In the lab, HfS2 (P-3m1) shows a band gap of 1.9 eV. Within PBE0@PBE, 1T-hafnium disulfide is found to have a computed band gap of 2.41 eV. Bi2InSbS6 in Cm was studied in GW (G0W0 from PBE), where its computed band gap equals 1.57 eV. K2Se3 in Cmc21 was studied in WC, where its computed band gap equals 0.65 eV. a (100)-oriented LaSi<sub>2</sub>NbO<sub>8</sub> surface in I-4m2 (slab thickness = 10.4 Å) was studied in GGA-PBEsol, where its computed band gap equals 2.38 eV.